DFT results

VW2Se2S2 (P-1) | derived from Berry phases for the Born charges (r2SCAN+rVV10) | average Born effective charge of W: 0.67 e